Calculated properties

According to r2SCAN meta-GGA, Ag<sub>2</sub>Al<sub>4</sub>CuIr in P3m1 ((0001)-plane biaxial strain: +1%) has a calculated bandgap energy of 0.00 eV.

According to Hartree-Fock, ScIn2AlGaN5 in Cm has a calculated bandgap energy of 9.29 eV.

According to DFT-LDA, AsF<sub>5</sub>Fr<sub>2</sub>O in I4mm ([110] axis strained uniaxially by -1.6%) has a calculated bandgap energy of 3.18 eV.

At the PBEsol+DMFT level, AuPdSn in F-43m (constrained to the AgAuSn lattice) shows a calculated bandgap energy of 0.00 eV.